First-principles data

a (1 1 2)-oriented CuZn$_{14}$InS$_{16}$ surface [I$\bar{4}$2m, No. 121] was studied in DFT-r2SCAN, where its surface energy γ equals 0.79 J/m².
Within DFT-r2SCAN, a (0001)-oriented Al$_{3}$Mo$_{8}$N$_{16}$ surface [P6$_{3}$/mmc, No. 194] is found to have a surface energy γ of 1.61 J/m².
a (1 1 2)-oriented AlGe$_{2}$Se$_{6}$ surface [C222, No. 21] was studied in r²SCAN+rVV10, where its surface energy γ equals 0.29 J/m².
Within DFT-r2SCAN, a (20$\bar{2}$1)-oriented Ca$_{3}$Ga$_{3}$SbSi$_{2}$O$_{14}$ surface [P321, No. 150] (remark: may be polar) is found to have a surface energy γ of 1.41 J/m².
The (103) surface of Pb2HfO6 [P42/mnm] was studied in DFT-r2SCAN, where its surface energy γ equals 1.27 J/m².
a (1 1 0)-oriented MgSc$_{2}$Zr$_{2}$N$_{5}$ surface [I4/mmm, No. 139] was studied in DFT-PBEsol, where its surface energy γ equals 1.40 J/m².
Within DFT-r2SCAN, a (3 1 1)-oriented BaLaAlSnO$_{6}$ surface [F$\bar{4}$3m, No. 216] (remark: may be polar) is found to have a surface energy γ of 1.68 J/m².
Within DFT-r2SCAN, a (3 2 0)-oriented MgZnO$_{2}$ surface [Pna2$_{1}$, No. 33] is found to have a surface energy γ of 1.36 J/m².
The (001) surface of Pt5SnSi [P4/mmm] was studied in DFT-r2SCAN, where its surface energy γ equals 1.68 J/m².
Within DFT-r2SCAN, a (11$\bar{2}$0)-oriented ScNb$_{3}$Mo$_{2}$N$_{6}$ surface [P$\bar{6}$, No. 174] is found to have a surface energy γ of 2.73 J/m².
Within r²SCAN+D4, a (0001)-oriented Th$_{2}$N$_{3}$H$_{2}$ surface [R$\bar{3}$m, No. 166] is found to have a surface energy γ of 0.20 J/m².
The (10-14) surface of LaPt3Au2 [R3m] was studied in DFT (LDA), where its surface energy γ equals 1.68 J/m².
a (1 1 1)-oriented chalcopyrite copper thiogallate surface was studied in r²SCAN+rVV10 (remark: may be polar), where its surface energy γ equals 0.90 J/m².
Within DFT-r2SCAN, a (0 1 0)-oriented LiMg$_{16}$Zn$_{15}$Te$_{31}$F surface [Cm, No. 8] is found to have a surface energy γ of 0.33 J/m².
Within DFT-r2SCAN, a (1 1 1)-oriented NaAgTa$_{2}$O$_{6}$ surface [C2/m, No. 12] is found to have a surface energy γ of 0.72 J/m².
The (1 0 1) surface plane of TiP$_{2}$ (titanium diphosphide) [I4/mcm, No. 140] was studied in DFT-r2SCAN, where its surface energy γ equals 1.27 J/m².
The (021) surface of Hg8Cd7PtO16 [P21/c] was studied in DFT-r2SCAN (remark: may be polar), where its surface energy γ equals 0.52 J/m².
Within DFT-r2SCAN, a (01$\bar{1}$5)-oriented YTh$_{3}$C$_{4}$ surface [R$\bar{3}$m, No. 166] is found to have a surface energy γ of 1.18 J/m².
Within DFT-r2SCAN, the (1 0 1) surface plane of SiS$_{2}$ (silicon(IV) sulfide) [I$\bar{4}$2d, No. 122] is found to have a surface energy γ of 0.12 J/m².
Within DFT-r2SCAN, a (1 1 0)-oriented TiAl$_{2}$Si surface [I4/mmm, No. 139] is found to have a surface energy γ of 1.49 J/m².
a (20$\bar{2}$1)-oriented Tc$_{3}$Ni surface [P6$_{3}$/mmc, No. 194] (non-spin-polarized) was studied in DFT-r2SCAN, where its surface energy γ equals 3.13 J/m².
a (0 0 1)-oriented TiWFe$_{4}$Al$_{2}$ surface [P4/mmm, No. 123] (non-spin-polarized) was studied in DFT-r2SCAN, where its surface energy γ equals 3.44 J/m².
a (0 1 3)-oriented Nb$_{2}$N$_{3}$ surface [Pnma, No. 62] was studied in DFT-r2SCAN, where its surface energy γ equals 1.52 J/m².
Within r²SCAN+rVV10, the (10-12) surface of AgCdZnTe3 [P-3m1] is found to have a surface energy γ of 0.28 J/m².